DFT results

added nitrogen atom in amorphous WN, averaged over the simulated samples by r2SCAN (remark: not checked against measurements; a cell of the glass isn't fully settled; a learned potential made the glass) → zero-point correction to the solution energy at the most stable site (from N2 gas) 0.03 eV
added hydrogen atom in amorphous Ni50Zr50, averaged over the simulated samples by r2SCAN (remark: this method missed its lab check on diffusion barriers; the glass itself settled at a site, which makes this unsure; a learned potential made the glass) → zero-point correction to the solution energy at the most stable site (from H2 gas) 0.07 eV, zero-point correction to the activation energy of diffusion -0.03 eV